First-principles data

Compound  System  Theory  Remark  Result
bare monoclinic ZrO2(-111)  O atom (in C12H10Co2O6; bonded to C, and to Zr of the surface; O-C 1.15 Å, O-surface Zr 2.55 Å) of reacted dicobalt hexacarbonyl tert-butylacetylene (rearranged), coverage 0.75 per nm²  r²SCAN ΔSCF on r²SCAN+rVV10 geometries  its lab check passed, but had no case like this; other products may be lower; less sure, as electrons probably drifted into a level that the hole pulls down  core-level O 1s binding energy (from the vacuum level of the adsorbate-free surface, calibrated to one measured line) 539.34 eV; core-level O 1s binding-energy shift (relative to the substrate's own line) 4.19 eV; final-state (screening) part of the O 1s shift (relative to the substrate's own line) 0.74 eV
α-cristobalite SiO2(101) surface with 4.9 single silanol groups per nm²  C atom (in C5H5MgO3; bonded to H, 2 C and Mg) of the adsorbed product of the step O-Mg(C5H5)* + O3 → O-Mg(C5H5O3)* (earlier: MgCp2 binds at O-H and loses Cp as CpH), adsorption density 0.61 nm⁻²  r²SCAN on r²SCAN+rVV10 geometries  the product may have lower forms  Bader charge of C (ground state) -0.42 e; Bader charge of C (with the core hole, counting its charge) -1.20 e; adsorbate's gain of Bader electrons with the core hole (which overstates the charge transfer) 0.09
ruthenium (0001) bearing a complete H adlayer in the fcc positions  Ta atom (in C16H40N4Ta, which has no bond to the surface; bonded to 4 N) of reacted Ta(NtBu)(NEt2)3 (turned into C16H40N4Ta (with H from the slab, with no bond to the surface)), adsorption density 0.63 nm⁻²  r²SCAN ΔSCF on r²SCAN+rVV10 geometries  not checked against measurements; other products may be lower; a charge-transfer final state, so the main line may lie higher; less sure for a transition metal in a compound  core-level Ta 4f7/2 binding-energy shift (relative to Ta bonded to 4 N in gaseous Ta(NtBu)(NEt2)3, after adding the adsorbate-free surface's work function) 1.07 eV; final-state (screening) part of the Ta 4f7/2 shift (relative to Ta bonded to 4 N in gaseous Ta(NtBu)(NEt2)3, after adding the adsorbate-free surface's work function) -1.39 eV
Al-substituted Hf site at the (110) twin boundary of monoclinic-phase HfO2  charge state -1, one solute atom per 1.15 nm²  PBEsol  not checked against measurements; no finite-size charge correction  segregation energy from a substitutional site in bulk HfO2 (negative if bound) (most stable site) -0.40 eV
interstitial Ti in a-SiN:H with 20 at.% H  total charge +1, EF halfway between the band edges, sample mean over cells with the metal at each cell's lowest-energy site  r²SCAN  not checked against measurements; the glass is a bond-switching model  solution energy (against bulk Ti) -0.53 eV; solution energy (against a free Ti atom) -5.18 eV
zircon-type hafnium(IV) silicate  tungsten substituting for silicon  r²SCAN  -  Bader charge of the W atom (defect charge +2) 3.00 e; Bader charge of the W atom (defect charge +1) 2.64 e; Bader charge of the W atom (defect charge 0) 2.29 e; Bader charge of the W atom (defect charge -1) 1.88 e; Bader charge of the W atom (defect charge -3) 1.55 e; Bader charge of the W atom (defect charge -4) 1.26 e
4H-carborundum  complex of fluorine substituting for carbon and vanadium substituting for silicon, 4H polytype, charge -1, spin 3/2, on the hexagonal site of Si and the quasi-cubic site of C, about Cs symmetry, nucleus: Si with 4 C at 1.84 to 1.91 Å, 3.17 Å from the atom with the most spin, mean of 2 alike  DD-PBE0 on HSE06 geometries  -  net spin on the atom (in its Voronoi cell) 0.012 electrons
a regular Si-O bond near the interface of HfO2/SiO2 on Si(110)  1.0 Å into the amorphous SiO2 from interface 1, the upper (110) face of Si against SiO2, total charge 0, reaction: among the atoms of Si-O + H2O, a step that breaks O-H and forms O-H, O-Hf and Si-O  HISS  one path at one site in one model; a more direct path may be much lower; an end point may not be fully relaxed; may include a change elsewhere in the stack; not checked against measurements  energy of the transition state relative to the neutral site alone and H2O in the gas 1.09 eV